Calculated properties

MoOF4 adsorbed on Mo(110) precovered with 8.0 O per nm², 1.12 nm² cell by rev-vdW-DF2 (remark: this method missed its lab check on clean surfaces; the layer rearranges into a higher form than its reference, and a lower one may exist; it may split as it lands) → weakening of adsorption relative to the clean surface (positive if weaker) 1.30 eV
N2O adsorbed on Ru(0001) precovered with 1.3 hfac per nm², 1.59 nm² cell, hfac: hexafluoroacetylacetonate by rev-vdW-DF2 (remark: this method missed its lab check on clean surfaces; an adsorbed state may be short-lived; the clean surface's cell may differ in width) → weakening of adsorption relative to the clean surface (positive if weaker) 0.05 eV